First-principles data

When a freestanding 0.42-nm-diameter nanowire oriented along the [111] direction of Mo3Al intermetallic (Pm-3n, no. 223) (8-atom Al2Mo6 repeat unit, axial transport at 300 K) is calculated with r²SCAN (remark: not checked against measurements; partly reconstructed from the ideal cut; magnetic here, unlike the bulk, perhaps spuriously; another spin state competes), the ballistic conductance (Fermi level shifted by -0.2 eV) is 0.986 G₀ and the ballistic conductance (Fermi level shifted by -0.1 eV) is 0.632 G₀.

We ran r2SCAN+rVV10 on the band of the antisymmetric N-C stretch of CH3 bonded to N (mixed with the rock of CH3 bonded to N; one mode per cell) at the reacting site after the step Si-H* + Mo(NtBu)2(NMe2)2 → Si-Mo(NtBu)2(NMe2)* + HNMe2 on Si(100)-(2×1)-H phase with all dimers doubly occupied as H–Si–Si–H (A_cell = 1.2 nm²) (remark: the product may have lower forms) and found that its mean length of the stretching bonds is 1.454 Å, its Cartesian force constant between the bond's two atoms (along the bond) is 19.3 eV/Å² and its share of the named motion in the band is 70 %.

When a single zinc adatom at an A-type step, with its square microfacet, on Ru(0001) is calculated with r2SCAN+rVV10 (remark: this method missed its lab check on barriers; the slab's magnetism may be an artefact), the hopping barrier on the upper terrace is 0.096 eV, the hopping barrier along the step's foot is 0.487 eV and the Ehrlich-Schwoebel barrier by a hop (descent saddle less terrace saddle) is 0.264 eV.

We ran r2SCAN+rVV10 on the band of the O-H stretch of hydrogen-bonded OH bonded to Si (the higher in wavenumber of 2 such; one mode per cell) at the reacting site after the step O-Hf(C5H5)(NMe2)2* → O-HfH(C5H5)(NMe2)* + MeN=CH2 (earlier: HfCp(NMe2)3 binds at O-H and loses NMe2 as HNMe2) on α-cristobalite SiO2(101) with 4.9 single silanols per nm² (1.6 nm² cell) (remark: the product may have lower forms) and found that its mean length of the stretching bonds is 0.974 Å, its Cartesian force constant between the bond's two atoms (along the bond) is 43.2 eV/Å² and its hydrogen-bond length from H to H is 1.75 Å.

We ran HSE06 on the oxygen interstitial (O_i) in the vicinity of the Al2O3–4H-SiC(0001) interface (0.4 Å into the amorphous Al2O3 from interface 2, the C face, (000-1), of 4H-SiC against Al2O3, bonded to 1 C + 2 Si at charge +2, bonded to 1 Al + 1 C at charge -2, Fermi level at the VBM of 4H-SiC, against O2 molecules) (remark: one site in one model; its depth differs with its charge; not checked against measurements) and found that its formation energy (charge +2) is -2.50 eV.

When a Zn atom (bonded to 4 O at 1.92 to 1.98 Å) (the higher in coupling of 2 such) in amorphous In-Zn oxide (In:Zn = 1:5) (defect-free, quenched sample 3) is calculated with HSE06 on r2SCAN geometries (remark: such values missed their lab check; a learned potential made the glass), the quadrupole coupling C_Q of ⁶⁷Zn is 13.6 MHz.

We ran r²SCAN on vacancy-assisted Hf migration in trimolybdenum silicide (Pm-3n, no. 223) (substitutional on the Mo site, paired with V_Mo) (remark: not checked against measurements) and found that its solute-vacancy binding energy (positive if they attract) is 0.53 eV.

We ran harmonic transition-state theory on RPBE//rev-vdW-DF2 on the reaction NbI5* + H* → NbI4* + HI* on Si-terminated NbSi2(10-12) precovered with 9.8 H per nm² (1.53 nm² cell) (remark: the surface itself rearranges; the layer rearranges into a higher form than its reference, and a lower one may exist; the barrier may be too high, as the path starts above the reactants' lowest state; may be too fast, as any rise to the separated fragments isn't counted) and found that its log10 of the forward rate constant in s⁻¹ (200 °C, per site at unit coverages) is -3.2, its log10 of the forward rate constant in s⁻¹ (300 °C, per site at unit coverages) is -0.3 and its log10 of the forward rate constant in s⁻¹ (400 °C, per site at unit coverages) is 1.8.